DFT results

We ran r²SCAN on the (11$\bar{2}$0) facet of As$_{3}$BGa$_{2}$ [P3m1] (slab thickness = 3.9 Å) and found that its CBM depth below vacuum is 3.74 eV.